GaCr5Se8 (C2/m, monoclinic) / DFT (r2SCAN) / formation enthalpy: -0.74 eV/atom